DFT results

[HSE06] Sc3GaO, thin (110)-oriented layer, ~13 Å thick, indexed on the ordered crystal's axes: work function = 3.1 eV
[r2SCAN] Ru2RhNi2Al5 (P4mm), (110) surface, 6.3 Å film: work function = 4.8 eV
[TM] TlSe-type InGaSe2 (I4/mcm), (100) surface, 8.1 Å film: work function = 5.0 eV
[r2SCAN+SOC] (1 0 1) HfZr4Zn surface (P4/mmm), slab thickness = 12.2 Å: work function = 3.4 eV